DFT results

tetragonal Hg4SrGe3 [No. 123] | WC | density of states within about 0.2 eV of the Fermi energy: 0.285 states/eV per atom
monoclinic GaAl3Fe2 [No. 5] | PBEsol | G_VRH: 88.63 GPa | aggregate Young's modulus Y (VRH): 224.1 GPa | Poisson's ratio (Voigt–Reuss–Hill average): 0.264 | polycrystalline longitudinal sound velocity: 6.956 km s⁻¹ | S-wave velocity of the polycrystalline material: 3.939 km s⁻¹
trigonal W2Nb2S7Te [No. 156] | r2SCAN+D3(BJ) | cell parameter a: 3.277 angstrom | c-axis length: 25.07 angstrom | crystal density: 6.449 g/cm3 | mean nearest-neighbour distance: 2.464 angstrom
orthorhombic CoPtFe5Mn [No. 38], under 7.5 GPa | PBEsol | average volume per atom: 11.4 Å³ per atom
La2SbS [Imma] | MACE-MPA-0 (machine-learned potential) | G_VRH: 33.83 GPa | aggregate Young's modulus Y (VRH): 85.67 GPa | Poisson's ratio (Voigt–Reuss–Hill average): 0.266 | polycrystalline longitudinal sound velocity: 4.236 km s⁻¹ | S-wave velocity of the polycrystalline material: 2.391 km s⁻¹ | elastic Debye temperature θD: 254.0 K
tetragonal Cu2BeSiS4 [No. 82] | HSE06 | calculated band gap Eg: 3.06 eV
orthorhombic AlGaNi2CoFeTi2 [No. 25] | r2SCAN | magnetization M: 0.37 Bohr magnetons per atom
orthorhombic Au3Co3Mn2 [No. 47] | PBEsol | magnetization M: 1.47 Bohr magnetons per atom